Simulation summary

YScO3 (100)/Pd (110) stack by r2SCAN+rVV10 (remark: an idealized interface; this method failed its lab check) -> static (relaxed-ion) inverse interfacial capacitance 0.7 m²/F, ΔEOT (relaxed ions) 0.3 Å
P63/mmc Hf2S(0001) on P21/c As2Se3(010) by r2SCAN+rVV10 (remark: this method failed a lab check: work of separation) -> work of separation W_sep 3.32 J/m^2